isolated slab with 2 metal-atom layers built from bulk P21/c HfO₂ in the (001) orientation, 2 H₂O adsorbed on each surface per 26 Å² cell | r²SCAN on r²SCAN+rVV10 geometries (remark: not checked against measurements) | energy relative to the bulk monoclinic (P21/c) phase and free H2O at 0 K -68.1 meV per cation
gaseous IrF3, name: iridium trifluoride | ωB97M-V//ωB97X-D3(BJ) (remark: not checked against measurements) | vertical ionization energy 11.21 eV | vertical electron affinity 2.48 eV